When a V2GaC(0001)/As2Te3(100) stack is calculated with r2SCAN+rVV10, the shortest film–substrate distance is 2.44 angstrom and the dipole potential step across the interface is 0.544 eV.
When HfSe3 on PbBi2Te4 is calculated with r2SCAN+rVV10 with HSE06 band edges (remark: this method failed a lab check: barrier for holes), the valence band offset E_v(PbBi2Te4) − E_v(HfSe3) is 0.115 eV.
We ran r2SCAN+rVV10 on P-3m1 BaMg2Sb2(0001) on P4mm PbTiO3(100) and found that its work of separation (WoS) is 1.33 J/m², its shortest film–substrate distance is 2.03 angstrom and its dipole potential step across the interface is 0.305 eV.
We ran r2SCAN+rVV10 with HSE06 band edges on rhombohedral Al2O3(01-12) on Al4CO4(110) and found that its valence band offset E_v(Al2O3) − E_v(Al4CO4) is -0.453 eV and its conduction band offset E_c(Al2O3) − E_c(Al4CO4) is 2.53 eV.
When ZnCr2O4 (space group Fd-3m, cubic) is calculated with DFT (r2SCAN), the ρ_calc is 5.39 g/cm3, the formation energy with respect to competing phases is -58 meV/atom and the cohesion energy is 5.11 eV atom⁻¹. Experiment gives it a density of 5.3 g/cm³ (cubic spinel, specific gravity).
When the Ti2AlC/Si(110) contact is calculated with r2SCAN with HSE06 band edges (remark: this method failed a lab check: a barrier's change between two nitrides or other such compounds on Si or Ge), the Schottky barrier Φ_n is 0.348 eV and the Schottky barrier Φ_p is 0.771 eV.
When Rh(111) on Sc2O3(110) (bixbyite structure) is calculated with r2SCAN+rVV10, the equilibrium interface separation d_eq is 1.85 angstrom.
When an Au(111)/GaSe(0001) [P63/mmc] stack is calculated with r2SCAN+rVV10, the shortest film–substrate distance is 3.17 angstrom and the dipole potential step across the interface is 0.938 eV.
When CaF2(111) (fluorite structure) covered by Pd(111) is calculated with r2SCAN+rVV10, the equilibrium interface separation d_eq is 2.44 angstrom.
We ran r2SCAN+rVV10 on a Rh(111)/Rb2PtCl6(111) stack and found that its shortest film–substrate distance is 2.42 angstrom and its dipole potential step across the interface is 0.446 eV.
When MgRu2Si (space group Cmcm, orthorhombic) is calculated with DFT (r2SCAN), the E_f is -0.41 eV atom⁻¹.
We ran r2SCAN with hybrid band edges on the 4H-SiC–a-Si2Ta2O9 interface (remark: a learned potential made the glass; this method failed a lab check: barrier for electrons) and found that its electron barrier height is 1.04 eV.
When the GaN–AlGaN (12.5% Al) heterointerface (substrate: ZnO(0001)) is calculated with HSE06 + SOC (remark: this method failed a lab check: barrier for holes), the valence band offset E_v(GaN) − E_v(Al0.125Ga0.875N) is 0.0646 eV.
We ran r2SCAN+rVV10 on a Sn(110)/CaMg2As2(10-11) stack (remark: this method failed a lab check: work of separation) and found that its work of separation (WoS) is 0.626 J/m².
We ran r2SCAN+rVV10 on LaScO3(100) (orthorhombic perovskite structure) covered by Sb(0001) and found that its equilibrium interface separation d_eq is 2.59 angstrom.
We ran r2SCAN+rVV10 on a BaMg2Sb2(0001)/GaAs(111)A stack, fit 2 and found that its work of separation (WoS) is 0.927 J/m², its shortest film–substrate distance is 2.74 angstrom and its dipole potential step across the interface is -0.814 eV.